First-principles data

- SbP<sub>2</sub>O<sub>6</sub>F<sub>2</sub> [P-3, no. 147]: r2SCAN+rVV10 average Bader volume of Sb 11.6 Å³, average Bader volume of P 2.8 Å³, average Bader volume of O 16.0 Å³, average Bader volume of F 15.6 Å³
- AlCrV<sub>4</sub> [C2/m, no. 12]: r2SCAN average Bader volume of V 13.2 Å³, average Bader volume of Cr 15.4 Å³, average Bader volume of Al 13.6 Å³
- Sr2Pd3AgGe4 [P-4m2]: r2SCAN average Bader volume of Sr 18.3 Å³, average Bader volume of Pd 21.9 Å³, average Bader volume of Ag 20.5 Å³, average Bader volume of Ge 19.7 Å³
- In<sub>9</sub>Sc<sub>2</sub>Sr [P4/mmm, no. 123]: r2SCAN average Bader volume of Sr 18.6 Å³, average Bader volume of Sc 13.6 Å³, average Bader volume of In 27.4 Å³
- Yb<sub>8</sub>Si<sub>11</sub> [Imm2, no. 44]: r2SCAN average Bader volume of Yb 16.6 Å³, average Bader volume of Si 23.2 Å³
- Ga<sub>2</sub>Cu<sub>5</sub>Fe [P4/mmm, no. 123]: r2SCAN average Bader volume of Fe 11.7 Å³, average Bader volume of Cu 12.0 Å³, average Bader volume of Ga 13.0 Å³
- Y2Pd2Al3 [C2/m]: r2SCAN average Bader volume of Y 16.3 Å³, average Bader volume of Pd 29.3 Å³, average Bader volume of Al 14.9 Å³
- HgCu<sub>2</sub>SiTe<sub>2</sub>Se<sub>2</sub> [Fmm2, no. 42]: r2SCAN+rVV10 average Bader volume of Cu 16.0 Å³, average Bader volume of Hg 27.2 Å³, average Bader volume of Si 13.0 Å³, average Bader volume of Te 34.0 Å³, average Bader volume of Se 29.3 Å³
- CuYP<sub>2</sub> [Fmm2, no. 42]: r2SCAN average Bader volume of Y 14.3 Å³, average Bader volume of Cu 11.8 Å³, average Bader volume of P 21.0 Å³
- La2RhAu3Sn4 [P-4m2]: r2SCAN average Bader volume of La 24.1 Å³, average Bader volume of Rh 22.4 Å³, average Bader volume of Au 26.4 Å³, average Bader volume of Sn 22.3 Å³
- PtPd<sub>3</sub>Ba<sub>2</sub>Sb<sub>4</sub> [P-4m2, no. 115]: r2SCAN average Bader volume of Ba 25.8 Å³, average Bader volume of Pd 22.2 Å³, average Bader volume of Pt 25.1 Å³, average Bader volume of Sb 25.5 Å³
- AgCeCsSe<sub>3</sub> [P2<sub>1</sub>/m, no. 11]: r2SCAN+rVV10 average Bader volume of Cs 38.1 Å³, average Bader volume of Ag 20.5 Å³, average Bader volume of Ce 19.5 Å³, average Bader volume of Se 35.8 Å³
- Tb3Co3Ga [Cmcm]: r2SCAN average Bader volume of Tb 18.7 Å³, average Bader volume of Co 19.3 Å³, average Bader volume of Ga 20.3 Å³
- Sn<sub>3</sub>IrCa [I4mm, no. 107]: r2SCAN average Bader volume of Ca 16.1 Å³, average Bader volume of Ir 28.8 Å³, average Bader volume of Sn 26.9 Å³
- ZnZr<sub>4</sub>C<sub>2</sub> [Cmcm, no. 63]: r2SCAN average Bader volume of Zr 14.9 Å³, average Bader volume of Zn 24.1 Å³, average Bader volume of C 15.6 Å³
- VRb<sub>4</sub>F<sub>6</sub> [R-3c, no. 167]: r2SCAN+U average Bader volume of Rb 25.5 Å³, average Bader volume of V 10.1 Å³, average Bader volume of F 16.0 Å³
- PaInNaBr<sub>6</sub> [P-31c, no. 163]: r2SCAN+rVV10 average Bader volume of Na 9.5 Å³, average Bader volume of In 31.1 Å³, average Bader volume of Pa 20.9 Å³, average Bader volume of Br 42.2 Å³
- TlInGaBr3 [P21/m]: r2SCAN+rVV10 average Bader volume of Tl 32.8 Å³, average Bader volume of In 28.5 Å³, average Bader volume of Ga 19.8 Å³, average Bader volume of Br 35.4 Å³
- La<sub>2</sub>NCl<sub>3</sub> [Ibam, no. 72]: r2SCAN average Bader volume of La 21.2 Å³, average Bader volume of N 15.3 Å³, average Bader volume of Cl 30.2 Å³
- CuAsSe2 [Cm]: r2SCAN+rVV10 average Bader volume of Cu 16.4 Å³, average Bader volume of As 21.4 Å³, average Bader volume of Se 29.1 Å³
- yttrium pyrogermanate [P4<sub>3</sub>2<sub>1</sub>2, no. 96]: r2SCAN average Bader volume of Y 12.3 Å³, average Bader volume of Ge 7.9 Å³, average Bader volume of O 14.8 Å³
- TcAg<sub>2</sub>NaBr<sub>8</sub> [P2/m, no. 10]: r2SCAN+rVV10 average Bader volume of Na 9.1 Å³, average Bader volume of Ag 19.2 Å³, average Bader volume of Tc 13.8 Å³, average Bader volume of Br 33.2 Å³
- acetamide (C<sub>2</sub>H<sub>5</sub>NO) [R3c, no. 161]: r2SCAN+rVV10 average Bader volume of C 8.2 Å³, average Bader volume of H 4.9 Å³, average Bader volume of O 17.0 Å³, average Bader volume of N 16.8 Å³
- Al<sub>3</sub>ZnBa [I4mm, no. 107]: r2SCAN average Bader volume of Ba 26.2 Å³, average Bader volume of Zn 24.6 Å³, average Bader volume of Al 20.9 Å³
- CsMo<sub>2</sub>O<sub>11</sub>P<sub>2</sub> [P2<sub>1</sub>/c, no. 14]: r2SCAN+U average Bader volume of Cs 36.3 Å³, average Bader volume of Mo 9.8 Å³, average Bader volume of P 2.8 Å³, average Bader volume of O 16.6 Å³
- InY<sub>4</sub>Te<sub>2</sub> [Cmcm, no. 63]: r2SCAN+rVV10 average Bader volume of Y 20.9 Å³, average Bader volume of In 48.2 Å³, average Bader volume of Te 40.5 Å³
- Ir<sub>2</sub>Fe<sub>3</sub>Y<sub>2</sub>B<sub>4</sub> [Fmmm, no. 69]: r2SCAN average Bader volume of Y 13.7 Å³, average Bader volume of Fe 11.5 Å³, average Bader volume of Ir 17.9 Å³, average Bader volume of B 9.5 Å³
- CoBO<sub>3</sub> [P-1, no. 2]: r2SCAN+U average Bader volume of Co 9.1 Å³, average Bader volume of B 1.6 Å³, average Bader volume of O 15.5 Å³
- Ir<sub>3</sub>Sr<sub>2</sub>O<sub>9</sub> [I23, no. 197]: r2SCAN average Bader volume of Sr 17.6 Å³, average Bader volume of Ir 11.0 Å³, average Bader volume of O 13.0 Å³
- Y4Cu2S [C2/m]: r2SCAN average Bader volume of Y 20.0 Å³, average Bader volume of Cu 29.6 Å³, average Bader volume of S 26.7 Å³
- Na2IrCuH6 [P-3m1]: r2SCAN average Bader volume of Na 10.0 Å³, average Bader volume of Ir 19.4 Å³, average Bader volume of Cu 18.7 Å³, average Bader volume of H 9.2 Å³
- Pt<sub>3</sub>RhCa<sub>2</sub>Si<sub>4</sub> [P-4m2, no. 115]: r2SCAN average Bader volume of Ca 12.6 Å³, average Bader volume of Rh 19.5 Å³, average Bader volume of Pt 25.2 Å³, average Bader volume of Si 12.5 Å³